the reaction ZrCp2Cl2* + SiCl3* → ZrCp2Cl* + SiCl4* on Si-terminated ZrSi2(021) (axes c < a < b) was studied in harmonic transition-state theory on RPBE//rev-vdW-DF2, where its log10 of the forward reaction rate per site in s⁻¹ at unit coverages and 200 °C equals -3.5, its log10 of the forward reaction rate per site in s⁻¹ at unit coverages and 300 °C equals -0.8 and its log10 of the forward reaction rate per site in s⁻¹ at unit coverages and 400 °C equals 1.1.